Calculated properties

We ran MS-PBEl on Ta2W2MoN5 in P3m1, trigonal and found that its formation energy from the elements is -0.38 eV/atom.
When WPt in P4/nmm, tetragonal is calculated with PBEsol, the formation energy from the elements is -0.21 eV/atom.
When Mg2Sc2Si2O in I4/mmm, tetragonal is calculated with HSE06 (remark: doubtful: it includes the strain energy of another functional's geometry), the formation energy from the elements is -1.11 eV/atom.
When K2BeGeTe4 in I-4, tetragonal is calculated with LDA, the formation energy from the elements is -0.54 eV/atom.
When Rh4Ga3Ge in P4/mmm, tetragonal is calculated with HSE06, the formation energy from the elements is -0.81 eV/atom.
We ran r2SCAN on CuRhPt4Al6 in I4/mmm, tetragonal and found that its formation energy from the elements is -0.88 eV/atom.
We ran PBEsol on Ca2CdAl7 in P4mm, tetragonal and found that its formation energy from the elements is -0.20 eV/atom.
We ran WC on Al2GaP3 in R3, rhombohedral (remark: doubtful: it includes the strain energy of another functional's geometry) and found that its formation energy from the elements is -0.53 eV/atom.
When Sc4HfRu in P4/mmm, tetragonal is calculated with TM, the formation energy from the elements is -0.17 eV/atom.
We ran r2SCAN on AgCuAl4 in P4/mmm, tetragonal and found that its formation energy from the elements is -0.11 eV/atom.
We ran r2SCAN on Ga3AlSbAs3 in Pmm2 and found that its formation energy from the elements is -0.40 eV/atom.
We ran r²SCAN-L on Au2AgCu in P4/mmm, tetragonal and found that its formation energy from the elements is -0.06 eV/atom.
We ran r2SCAN on NaSr2AcTeSe3 in Pm, monoclinic and found that its formation energy from the elements is -2.09 eV/atom.
When TiTa2W3 in P2/m is calculated with AM05 (remark: doubtful: it includes the strain energy of another functional's geometry), the formation energy from the elements is -0.02 eV/atom.
We ran WC on CaCdO2 in P3121, trigonal and found that its formation energy from the elements is -2.02 eV/atom.
We ran r2SCAN on MgZnO2 in P-4m2, tetragonal and found that its formation energy from the elements is -2.23 eV/atom.
When Sn2Ge3S2Te3 in Cm, monoclinic is calculated with PBEsol, the formation energy from the elements is -0.22 eV/atom.
When K2ThGeSeS3 in Pm, monoclinic is calculated with PET-OMat-S (machine-learned potential), the formation energy from the elements is -1.29 eV/atom.
When Ge4SSe2Te in R3m, rhombohedral is calculated with PBEsol (remark: doubtful: it relaxed to a cell whose proportions differ from the given one's by over 8%), the formation energy from the elements is -0.20 eV/atom.
We ran MS-B86bl on Sr3Bi2O8 in R-3m, rhombohedral and found that its formation energy from the elements is -1.63 eV/atom.
When TaPd in P4/nmm is calculated with LDA, the formation energy from the elements is -0.38 eV/atom.
We ran r2SCAN on CsRb3TeSe in I212121 and found that its formation energy from the elements is -1.23 eV/atom.
When YTiNi4Ga2 in P-6m2, hexagonal is calculated with PBEsol, the formation energy from the elements is -0.54 eV/atom.
We ran rVV10 on TiPd2Zn3 in P4mm (remark: doubtful: it includes the strain energy of another functional's geometry) and found that its formation energy from the elements is -0.36 eV/atom.
We ran HSE06 on Sr3CaH8 in I4/mmm, tetragonal and found that its formation energy from the elements is -0.57 eV/atom.
When Ga2Al2In3P7 in Imm2, orthorhombic is calculated with LDA (remark: doubtful: it includes the strain energy of another functional's geometry), the formation energy from the elements is -0.39 eV/atom.
We ran HSE06 on Mo4GaGeC2 in P-6m2, hexagonal (remark: doubtful: it includes the strain energy of another functional's geometry) and found that its formation energy from the elements is -0.11 eV/atom.
We ran MACE-MPA-0 (machine-learned potential) on HfRuIr6 in P4/mmm and found that its formation energy from the elements is -0.37 eV/atom.
We ran SevenNet-0 (machine-learned potential) on BaScPt2Zn in I-4m2 and found that its formation energy from the elements is -0.88 eV/atom.
When Ti2MoSi in P42/mmc, tetragonal is calculated with r2SCAN, the formation energy from the elements is -0.45 eV/atom.
We ran SOGGA11 on HfNbMo2C4 in Pmm2, orthorhombic and found that its formation energy from the elements is -0.59 eV/atom.
We ran r2SCAN on NaBaLaI6 in P3, trigonal and found that its formation energy from the elements is -1.95 eV/atom.